Calculated properties

Compound  Space group  Method  Mean atomic volume [Å³/atom]
Sn3Si2  Imma  DFT (LDA)  27.0